Calculations on orthorhombic potassium calcium magnesium phosphide (K2CaMgP2) (space group Ibam, No. 72) with r²SCAN+rVV10 yield a volume of 27.7 Å³/atom. Calculations on tetragonal intermetallic Ta5VSn2 (space group P-4m2, No. 115) with r2SCAN yield a states at the Fermi level of 0.89 per eV per atom. With r2SCAN, we obtain for monoclinic calcium copper silicide (Ca3Cu3Si) (space group C2/m, No. 12) a width of hyperbolic range of 0.00 eV and a mean interband ε2 from 800 to 2500 nm of 32. With r²SCAN+rVV10 shifted to the HSE06 gap, we obtain for tetragonal cesium magnesium mercury arsenide (CsMg2Hg2As3) (space group P-4m2, No. 115) a refractive index at 589 nm (across c) of 3.49 and a refractive index at 589 nm (along c) of 3.72. Calculations on orthorhombic SrTaO2N (space group Ama2, No. 40) with r2SCAN yield a hydrostatic bulk modulus of 187 GPa. With HSE06, we obtain for orthorhombic intermetallic Ir2ZnSn2 (space group Immm, No. 71) a computed band gap of 0.00 eV. With r2SCAN, we obtain for tetragonal intermetallic VMnGa2 (space group P4/mmm, No. 123) a states at the Fermi level per eV per atom of its element (V 3d) of 1.15, a states at the Fermi level per eV per atom of its element (Mn 3d) of 0.42, a states at the Fermi level per eV per atom of its element (Ga 4s) of 0.017 and a states at the Fermi level per eV per atom of its element (Ga 4p) of 0.14. With r2SCAN, we obtain for trigonal intermetallic Sc3RhCu2 (space group P-3m1, No. 164) an absorption of a small sphere in water (400 to 700 nm) of 25 μm²/μm³ and an absorption of a small sphere in water (700 to 1350 nm) of 7.9 μm²/μm³.